First-principles data

Compound; Symmetry; System; Method; Remark; Result
InAu2Sb; P4/mmm; -; PET-MAD-S 1.6 (machine-learned potential); -; volume 23.0 Å³/atom
FeNiTi4(100) surface; No. 65; d_slab = 8.4 Å; HISS; -; work function 3.95 eV
GaNiTa; -; (110) film, ~12 Å thick; r2SCAN-L; -; density of states within about 0.2 eV of the Fermi level 0.615 states/eV per atom
triclinic CaGe2O5; -; W-on-Ge substitution (site 2 of 3), substituted fraction x = 1/12; HSE06; doubtful: two programs disagree under PBEsol; largest spin moment on one atom 1.031 μB
Cu5Pd2Rh(100) surface; No. 139; d_slab = 9.5 Å; PET-MAD-S 1.6 (machine-learned potential); -; surface energy 1.80 J/m2
AuPd2Pt(11-20) surface; No. 12; d_slab = 8.3 Å; MGGAC; -; work function 4.95 eV
Ca2IrSr(001) surface; No. 63; d_slab = 13.8 Å; r2SCAN+SOC; -; calculated band gap 0.00 eV
Ge2SnTe4; P-1; Sb substituting for Ge, 1 in 10; PBEsol; -; "lattice constant a 4.053 Å; lattice constant b 7.093 Å; lattice constant c 8.238 Å; mean distance from the doped site to its 6 nearest neighbours 3.017 Å; change in volume per atom 1.698 %"